DFT results

r2SCAN gives ordered Ta₀.₆Nb₀.₄N (#187) a density of states within about 0.4 eV of the Fermi level of 0.079 states/eV per atom.
optPBE-vdW gives HfZr3WC5 (R3m) (remark: doubtful: the cells may differ in a second way, such as a distortion that only some of them made, so their differences needn't come from the stated change) a density of states within about 0.4 eV of the Fermi level of 0.236 states/eV per atom.
MS-PBEl gives the (110) surface of Li2CdSb (Fm-3m) (4.7 Å film) a density of states within about 0.2 eV of the Fermi level of 0.384 states/eV per atom.
PBEsol gives the (100) surface of MoPt4 (I4/m) (6.2 Å film) a work function of 5.37 eV.
HSE06 predicts that AlLuO₃ (#221) has a hole mass (harmonic mean over directions) of 0.724 m_e.
PBEsol predicts that Al₄CN₂S (#121) has a calculated band gap of 0.78 eV.
PBEsol gives AuCsTe₂Se (#15) a calculated smallest direct gap of 0.716 eV.
r2SCAN gives a substitutional Mn atom (MnCu) in fcc Cu (doped with 12.5% manganese) a lattice constant a of 3.629 Å, a mean distance from the doped site to its 12 nearest neighbours of 2.566 Å and a change in volume per atom of 4.214 %.